{"formula": "AlTeBr", "sg": "#14", "xc": "r²SCAN+rVV10 shifted to the HSE06 gap", "long-wavelength refractive index": 2.23, "electronic contribution to the dielectric constant": 4.96, "n at 589 nm": 2.34, "optical birefringence (λ → ∞)": 0.136, "birefringence at a wavelength of 589 nm": 0.179, "Vd": 15}
{"formula": "Cs2SeBr2F4", "sg": "#139", "xc": "r²SCAN+rVV10", "Vzz at the Br nucleus [×10²¹ V/m²]": 42.1, "quadrupole asymmetry parameter for bromine": 0.00, "abs(CQ) for Br [MHz]": 314, "highest Br NQR frequency [MHz]": 157, "Vzz at the F nucleus [×10²¹ V/m²]": 13.1, "quadrupole asymmetry parameter for fluorine": 0.10}
{"formula": "LaAu2GeSi", "sg": "#107", "xc": "r²SCAN", "plasma energy ħω_p [eV]": 4.78, "Fermi-surface rms average of vF [×10⁵ m/s]": 8.03, "ρ0 × λ [×10⁻¹⁶ Ω m²]": 17.6, "lowest free-carrier plasma energy [eV]": 4.70, "maximum plasma frequency [eV]": 4.82, "best-axis ρλ [×10⁻¹⁶ Ω m²]": 16.7}
{"formula": "Cr4OF11", "sg": "#2", "xc": "r²SCAN+U", "net magnetization [μB/atom]": 0.7}